Compound  Symmetry  System  Functional  Remark  Result
amorphous indium gallium zinc oxide with an atomic ratio of In:Ga:Zn = 1:1:4  -  O atom (bonded to 3 In and 1 Zn at 2.15 to 2.39 Å), non-defective cell, melt-quench realization 4  r2SCAN with semicore states  such values missed their lab check; a learned potential made the glass  ¹⁷O QCC (C_Q) 1.42 MHz
pair of neutral Ar and Te atoms in vacuum  -  lowest-lying state found, unrestricted orbitals  scalar-relativistic r2SCAN  -  N↑ − N↓ at 0.25 Å separation 2; N↑ − N↓ at 0.3 Å separation 2; N↑ − N↓ at 0.35 Å separation 2; N↑ − N↓ at 0.4 Å separation 2; N↑ − N↓ at 0.45 Å separation 2; N↑ − N↓ at 0.5 Å separation 2
I-loss channel forming CoI⁻ in DEA to gaseous CoI2  -  -  r2SCAN-D4//ωB97X-D3(BJ)  not checked against measurements; a ground state's spin is unsure  0 K thermochemical threshold energy 1.41 eV
Pt  No. 225  free-standing 0.78 nm thick (100) film, 4-layer slab  r2SCAN on rescaled PBEsol geometries  not checked against measurements  energy per atom relative to the bulk crystal at 0 K 0.490 eV per atom; excess energy normalized by the nominal surface area at 0 K 2.02 J/m²
C54 TiSi2(001) / about 5 Å of melt-quenched TaN / C54 TiSi2(001) junction  -  the lowest in energy of 3 small samples, listed from the bottom up, close-packed rows parallel, with a the shortest axis and c the longest  RPBE  the same calculation in r2SCAN missed its lab check; a learned potential made the glass; the film is partly ordered; the film has reacted with the leads; the parted faces rebuild  relaxed separation work at the cut weakest under rigid separation 2.50 J/m²
gas-phase reaction [IrCl(PF3)2]2 → 2 IrCl(PF3)2  -  -  a collision-limit estimate on ωB97M-V//PBE0-D3(BJ)  not checked against measurements  upper-bound log10 k(p→∞) at 200 °C, with k in s⁻¹ -5.0; upper-bound log10 k(p→∞) at 300 °C, with k in s⁻¹ -0.6; upper-bound log10 k(p→∞) at 400 °C, with k in s⁻¹ 2.4
Ge(100)(2×1) with two Cl atoms per dimer (one on each Ge)  -  etch step (*Ge)2(*GeCl)GeCl + H2O(g) → (*Ge)2(*GeCl)Ge(OH) + HCl(g) (H2O replacing Cl), simulation cell of 1.28 nm²  HSE06-D3(BJ)//r2SCAN+rVV10  its k-points omit Γ, so the gap may be too wide  calculated thin-slab bandgap (before the etch step, surface states included) 1.69 eV; slab valence band maximum (VBM) including surface states, relative to vacuum, before reaction -6.68 eV; energy of the lowest unoccupied state of the initial slab, referenced to vacuum -5.00 eV; calculated HOMO–LUMO gap of the thin slab after the step (including surface states, any gaseous product removed) 1.69 eV; highest occupied eigenvalue of the reacted slab, referenced to the vacuum level, with no gas-phase products present -6.54 eV; bottom of the slab's unoccupied states relative to vacuum at the end of the step, with any evolved gas removed -4.85 eV
Cl-transfer step from adsorbed MoOCl3 to the Mo(111) surface, MoOCl3* → MoOCl2* + Cl*  -  -  harmonic transition-state theory on optB88-vdW//rev-vdW-DF2  the same calculation in rev-vdW-DF2 missed its lab check on barriers; it probably has a faster way to split; no saddle, as the path falls straight to the products; a reactant or product has no intact minimum; further bonds break past the saddle  log10 k_b (s⁻¹ per site, unit coverages) at 300 °C 3.6
clean Ru(0001) single-crystal surface  -  ordered monolayer of the sulfonic acid C4H10O3S (R-SO3H → RSO3* + ½ H2, R = butyl), surface density 3.97 molecules per nm², 1 in each cell  rev-vdW-DF2  this kind of calculation missed its lab check; such tilts were far too large  inclination of the molecular tails to the surface normal 47 °
a free-standing (110) film of 8 cation layers cut from monoclinic (P21/c) Hf0.5Zr0.5O2  -  Hf and Zr in alternate planes, with 3 H2O taken up on each face per 38 Å² cell  r2SCAN+rVV10  not checked against measurements; sensitive to the arrangement of H  average bond distance in metal layer 7 counting from the face with the higher vacuum energy 2.136 Å; average bond distance in metal layer 8 counting from the face with the higher vacuum energy 2.131 Å
RuAl  Pm-3m  free-standing 0.98 nm diameter [110] nanowire, 24 atoms per repeat, as Al12Ru12  PBEsol on rescaled r2SCAN geometries  not checked against measurements  energy per atom relative to the bulk crystal at 0 K 0.967 eV per atom; excess energy normalized by the nominal surface area at 0 K 2.87 J/m²
B20 CoSi  No. 198  Sn incorporated on the Si sublattice (Sn_{Si})  DFT-r2SCAN  not checked against measurements  relaxation volume ΔV_rel 9.9 Å^3; slope of the defect formation energy versus biaxial strain in the (001) plane (tensile positive) -187 meV/%; strain derivative of the defect formation energy under uniaxial tension along [100] -68 meV/%
stack of HfO2 (monoclinic, (010) orientation) between TiN(001) electrodes with its oxygen content raised by 7.5 atoms/nm²  -  Ti atom (bonded to 3 O at 1.85 to 2.14 Å and 4 N at 2.20 to 2.42 Å; 0.6 Å outside the electrode's outer plane) in a stack  PBEsol ΔSCF on r2SCAN geometries  atoms' shifts narrowly missed their lab check; one small model of the interface  titanium 2p3/2 photoelectron binding energy E_b below the Fermi level, calibrated to one experimental reference line 456.87 eV; E_B(Ti 2p) − mean E_B(Ti 2p, electrode interior) 1.29 eV; initial-state Ti 2p binding-energy shift with respect to the average line position in the electrode interior 1.06 eV; final-state (screening) contribution to the Ti 2p binding-energy shift, referenced to the electrode-interior average 0.23 eV
the reaction SiF2N(CH3)2* → N(CH3)2* + SiF2* on Si-terminated TaSi2(10-12)  -  -  rev-vdW-DF2  not checked against measurements  energy change of the surface reaction, each species adsorbed on its own 0.50 eV
CoAl  No. 221  neutral Al vacancy (V_{Al}), reference state for the removed atom: pure Al  DFT-r2SCAN  not checked against measurements; run without spin, though r2SCAN would give the crystal moments  defect formation energy 3.24 eV
adsorbed CH3 on the (111) surface of iridium  -  in-plane cell area 1.03 nm²  RPBE//rev-vdW-DF2  at best metastable in rev-vdW-DF2; a forced packing, past saturation  average binding energy per adsorbate at 13.6 per nm², with negative meaning bound -0.14 eV
oxidation of the Si–Si bond in the silicon cluster model Si(OH)3-SiH2OH by HO2⁻ in aqueous solution  -  3 additional explicit water molecules, 1 M etchant, stepwise oxidation  ωB97M-V/C-PCM//B3LYP-D4  this method missed its lab check; no saddle was found, so a constrained structure stands in for it  G(TS1) − G(separated reactants) for Si–O formation at 25 °C 7.2 kJ mol⁻¹
pair of neutral Li and Pd atoms in vacuum  -  lowest state identified, atoms colliding head-on, vs. initial relative kinetic energy  scalar-relativistic LDA  not checked against measurements  minimum internuclear distance at a collision energy of 1000 eV 0.3228 Å; minimum internuclear distance at a collision energy of 3000 eV 0.1903 Å
amorphous SiO2 (4.1 OH/nm²)  -  etch step (*O)SiF3 + H2O(g) → *OH + SiF3(OH)(g) (H2O breaking the last Si-O back bond; once the site has reacted with 2 HF), initial Si site coordination: 3 F at 1.56/1.57/1.57 Å + 1 O at 1.60 Å, A_cell = 1.45 nm²  ωB97M-V//r2SCAN+rVV10 with a CCSD(T) cluster correction  not checked against measurements; one patch of a glass that a learned potential made; one site of one small amorphous model; the surface is metastable, as it has a lower form  energy of adsorption before the reaction step (negative if bound) -0.40 eV; overall reaction energy, separated reactants to separated products 0.41 eV; energy change from the separated reactants to the products as adsorbed, desorption not included -0.29 eV
BP  F-43m  intrinsic stacking fault on (111)  HSE06 on r2SCAN geometries  -  fault energy per unit area 75.7 mJ/m²
a-In-Zn-O (cation ratio In:Zn = 1:5)  -  10 O atoms (those within 4 Å of the defect) at an O vacancy holding one H (charge -1; as H on metal; the missing O was bonded to 3 In; nearest metals In at 2.1 Å, In at 2.1 Å, In at 2.3 Å, In at 3.5 Å and Zn at 3.5 Å)  DFT-r2SCAN  not checked against measurements; a learned potential made the glass; it may ionize in a larger cell; metals trap two of the electrons, and in HSE06 such forms are almost never as stable as charge +1; without the cell's charged background, about 0.2 eV higher per unit of positive charge  mean initial-state chemical shift in O 1s binding energy with respect to the same sites in the defect-free host -0.08 eV
C2H6 on the (211) surface of rhodium  -  -  RPBE//rev-vdW-DF2  the same calculation in rev-vdW-DF2 missed its lab check  adsorption energy, with more negative values meaning stronger binding 0.17 eV; formation energy referenced to gas-phase CH4 and H2 1.00 eV
monoclinic (P21/c) Hf0.5Zr0.5O2 with Ti on 6.25% of the cation sites  -  clamped to the polar phase's (001) plane at 0% biaxial strain, in its own lowest orientation, one quasi-random Hf15Zr15Ti2O64 cell  r2SCAN+rVV10  -  effective number of nearest neighbors of O 3.4; average bond length l_av of O 2.124 Å
amorphous In-Ga-Zn oxide (In:Ga:Zn = 1:3:6)  -  O vacancy (charge +1; the missing O was bonded to 1 Ga and 2 Zn; nearest metals Zn at 1.6 Å, Ga at 1.8 Å, Zn at 2.4 Å, Zn at 2.6 Å and Ga at 2.8 Å)  DFT-r2SCAN  not checked against measurements; a learned potential made the glass; this form is never the stable one in HSE06  overall ESR hyperfine broadening from In, Ga and H nuclei (standard deviation σ) 66.9 mT; overall ESR hyperfine broadening from In, Ga and H nuclei (standard deviation σ, single dominant nucleus excluded) 4.2 mT; effective fraction of the ~150-atom cell over which the spin is delocalised (participation ratio) 0.048